| Compound | Space group | Case | Method | Result |
|---|---|---|---|---|
| SrCaMgPAs | Cmc21 | +3.6% biaxial strain in the (100) plane | r2SCAN | calculated band gap E<sub>g</sub> 1.61 eV |
| Mo<sub>2</sub>Ni | I4/mcm, tetragonal | (001)-plane biaxial strain: +1.6% | rSCAN | DOS within ~0.2 eV of E<sub>F</sub> 1.024 states/eV per atom |
| Sc<sub>2</sub>PdSb<sub>3</sub> | P-4m2, tetragonal | (001) plane strained biaxially by +1.5%, remaining dimensions unchanged | SCAN | DOS within ~0.2 eV of E<sub>F</sub> 0.635 states/eV per atom |
| Cd<sub>4</sub>Bi<sub>2</sub>O | I4/mmm, tetragonal | - | r2SCAN | mass density 8.743 g/cc; average nearest-neighbour interatomic distance 2.512 angstrom; lattice parameter a 4.786 angstrom; unit cell dimension c 14.65 angstrom; average distance from the Cd site to its first coordination shell 2.371 angstrom |
| MgSc<sub>2</sub>Ir | P4/mmm, tetragonal | - | LDA | DOS within ~0.2 eV of E<sub>F</sub> 0.616 states/eV per atom; Fermi velocity averaged over the Fermi surface 3.968 10⁵ m/s |
| Sr<sub>3</sub>Sb<sub>2</sub>O<sub>8</sub> | R-3m, rhombohedral | - | PBEsol+D3(BJ) | calculated E<sub>g</sub> (direct) 2.698 eV |
| Ba<sub>2</sub>RhPdSn<sub>4</sub> | Amm2, orthorhombic | under 3 GPa pressure | r2SCAN | DOS within ~0.2 eV of E<sub>F</sub> 0.422 states/eV per atom |
| Y<sub>2</sub>O | P-3m1, trigonal | at the lattice parameters of Sc<sub>2</sub>O | LDA | DOS within ~0.2 eV of E<sub>F</sub> 0.926 states/eV per atom; Fermi velocity averaged over the Fermi surface 2.454 10⁵ m/s |